DFT results

According to LAK on r2SCAN geometries, a Zn atom (neighbours O at 1.89, 1.95, 1.99 and 2.10 Å; nearest metal In at 2.98 Å; 3.66 Å from the defect) at an O vacancy holding two H (charge +1; as two H on metals; the missing O was bonded to 2 In and 1 Ga; nearest metals Ga at 1.7 Å, In at 2.0 Å, In at 2.4 Å, Ga at 3.3 Å and Zn at 3.9 Å) in a-InGaZnO₄ (low density, 4.75 g/cc) (remark: a learned potential made the glass; the structure isn't a minimum in HSE06; this form is never the stable one in HSE06) has a s contribution to the local spin moment in the PAW sphere of 0.000 electrons, a spin-up minus spin-down p occupancy of the atom's PAW sphere of 0.002 electrons and a d component of the site-projected spin magnetisation (PAW sphere) of 0.005 electrons.